Simulation summary

* tetragonal Mg7 Mo1 Sb16 Sn8 (P-4, #81), (120) facet: r2SCAN+rVV10 surface energy 0.68 J m⁻²
* monoclinic Ba8 Mg1 Mn3 O12 (Pm, #6): r2SCAN+U calculated band gap 2.27 eV
* triclinic Cu2 Pb13 Pd11 Zr13 (P1, #1), neutral zirconium-site vacancy (V_{Zr}): r2SCAN change in total supercell magnetisation on introducing a vacancy 0.00 μB
* tetragonal Au1 Be2 Cu2 (I4/mmm, #139): r2SCAN formation energy -0.08 eV/atom